## TiW2CN2 (space group Amm2, #38)
PBE results
remark: doubtful
density of electronic states g(E) within roughly 0.2 eV on either side of the Fermi level: 0.063 states/eV per atom

## α-MoB2
LAK results
density of electronic states g(E) within roughly 0.2 eV on either side of the Fermi level: 0.490 states/eV per atom
average Fermi velocity: 6.595 10⁵ m/s

## hafnium vanadium oxide (HfVO4) (space group R-3m, #166)
vdW-DF results
density of electronic states g(E) within roughly 0.2 eV on either side of the Fermi level: 0.509 states/eV per atom
spin polarization ratio near the Fermi energy: 100 %
maximum local spin moment: 1.069 μ_B

## AgAsSe2 (space group P4/mmm, #123)
PBE results
density of electronic states g(E) within roughly 0.2 eV on either side of the Fermi level: 0.445 states/eV per atom

## Fe3Co2Ni (space group P-3m1)
LDA results
density of electronic states g(E) within roughly 0.2 eV on either side of the Fermi level: 1.254 states/eV per atom
spin polarization ratio near the Fermi energy: -73.90 %
maximum local spin moment: 2.515 μ_B

## Pt3PdSiGe3 (space group Pm, #6), in the Pt3NiSiGe3 lattice
r2SCAN results
density of electronic states g(E) within roughly 0.2 eV on either side of the Fermi level: 0.235 states/eV per atom

## CoNiSn2 (space group Pmm2), +1.2% uniaxial strain along [100]
LDA results
density of electronic states g(E) within roughly 0.2 eV on either side of the Fermi level: 0.651 states/eV per atom
average Fermi velocity: 2.837 10⁵ m/s
spin polarization ratio near the Fermi energy: -44.60 %
maximum local spin moment: 0.323 μ_B

## barium titanium niobium oxide (Ba2TiNbO6) (space group P4/mmm, #123)
SCAN results
density of electronic states g(E) within roughly 0.2 eV on either side of the Fermi level: 0.206 states/eV per atom

## hafnium rhodium germanide (HfRhGe) (space group P-62m, #189)
LAK results
density of electronic states g(E) within roughly 0.2 eV on either side of the Fermi level: 0.550 states/eV per atom

## hafnium titanium silicide (HfTiSi2) (space group Pmn21, #31), under uniaxial strain of +2% in the [100] direction
WC results
density of electronic states g(E) within roughly 0.2 eV on either side of the Fermi level: 0.264 states/eV per atom

## MoCo3 (space group Pm-3m)
LDA results
density of electronic states g(E) within roughly 0.2 eV on either side of the Fermi level: 0.969 states/eV per atom
average Fermi velocity: 2.300 10⁵ m/s
maximum local spin moment: 0.000 μ_B

## IrIn (space group Pm-3m), +1% biaxial strain in the (001) plane
WC results
density of electronic states g(E) within roughly 0.2 eV on either side of the Fermi level: 0.570 states/eV per atom
average Fermi velocity: 3.466 10⁵ m/s

## D022 NbAl3
r2SCAN+rVV10 results
density of electronic states g(E) within roughly 0.2 eV on either side of the Fermi level: 0.114 states/eV per atom

## SnGe9 (space group Imm2), -0.8% uniaxial strain along [001]
LDA results
density of electronic states g(E) within roughly 0.2 eV on either side of the Fermi level: 0.024 states/eV per atom
strain energy per atom: 0.382 meV per atom
uniaxial tensile stress (negative in compression): -0.656 GPa

## TaNbC2 (space group P3m1), on the lattice of TaNbN2
WC results
density of electronic states g(E) within roughly 0.2 eV on either side of the Fermi level: 0.648 states/eV per atom
average Fermi velocity: 4.201 10⁵ m/s

## beta-Bi2Pd
r2SCAN+rVV10 results
density of electronic states g(E) within roughly 0.2 eV on either side of the Fermi level: 0.413 states/eV per atom
average Fermi velocity: 8.680 10⁵ m/s

## TiRu2Al (space group P4/mmm)
PBEsol results
density of electronic states g(E) within roughly 0.2 eV on either side of the Fermi level: 0.649 states/eV per atom
average Fermi velocity: 3.761 10⁵ m/s

## tantalum niobium nitride (TaNbN2) (space group Imm2, #44)
PW91 results
density of electronic states g(E) within roughly 0.2 eV on either side of the Fermi level: 0.066 states/eV per atom

## Ni-Ag-Sn compound Ni2AgSn (space group Fm-3m, #225)
PBEsol results
density of electronic states g(E) within roughly 0.2 eV on either side of the Fermi level: 0.595 states/eV per atom
average Fermi velocity: 5.927 10⁵ m/s

## SnTiSSe3 (space group P3m1, #156)
rev-vdW-DF2 results
density of electronic states g(E) within roughly 0.2 eV on either side of the Fermi level: 0.127 states/eV per atom

## Ag (space group Im-3m, #229)
r2SCAN results
density of electronic states g(E) within roughly 0.2 eV on either side of the Fermi level: 0.272 states/eV per atom
average Fermi velocity: 14.38 10⁵ m/s
C11: 94.87 GPa
C12: 104.1 GPa
C44: 55.44 GPa

## Ti2HfCN2 (space group I4mm, #107), under biaxial strain of -2.4% in the (001) plane
PBEsol results
density of electronic states g(E) within roughly 0.2 eV on either side of the Fermi level: 0.293 states/eV per atom
strain energy per atom: 28.16 meV per atom
mean biaxial stress (tension positive): -19.18 GPa

## ReSTe (space group P-6m2)
rev-vdW-DF2 results
density of electronic states g(E) within roughly 0.2 eV on either side of the Fermi level: 0.884 states/eV per atom

## platinum nickel silicide (PtNiSi2) (space group Pmc21, #26), under uniaxial strain of -1.2% in the [010] direction
PBEsol results
density of electronic states g(E) within roughly 0.2 eV on either side of the Fermi level: 0.227 states/eV per atom
strain energy per atom: 1.078 meV per atom
uniaxial tensile stress (negative in compression): -2.274 GPa